First-principles data

MACE-MPA-0 (machine-learned potential) run on La2Ag2ZnCd (P-3m1) (remark: without LO-TO splitting) finished: highest Γ-point phonon frequency = 131 cm^-1
DFT (r2SCAN) run on inverse Heusler Mn₂CoSi (remark: doubtful) finished: C12 = 104.2 GPa, C44 = 137.4 GPa, maximum local spin moment = 3.166 Bohr magnetons, ν (Hill average) = 0.214, polycrystalline P-wave velocity = 6.639 km s⁻¹, speed of sound (shear waves, polycrystal) = 4.005 km s⁻¹
hybrid DFT (HSE06) run on trigonal AlBN₂ (P3m1) finished: calculated smallest valence-to-conduction band gap at the same k-point = 6.598 eV
DFT (r2SCAN) run on tetragonal MnCdS₂ (P-4m2) (remark: not the ground state) finished: effective mass of electrons = 0.23 m_0
MACE-MPA-0 (machine-learned potential) run on monoclinic Ta₂NbRe₄ (C2/m) (remark: without LO-TO splitting) finished: highest Γ-point phonon frequency = 215 cm^-1
MACE-MPA-0 (machine-learned potential) run on hexagonal BaBi (P6₃/mmc) finished: B_0 = 25 GPa
r2SCAN+D3(BJ) run on WMoS4 (Pmma) finished: cell volume per atom = 18 Å³ per atom
DFT (PBEsol) run on hexagonal WC (P6₃/mmc) finished: formation enthalpy = 0.0 eV per atom [measured: WC (hexagonal, P-6m2): formation enthalpy = -0.197 eV/atom]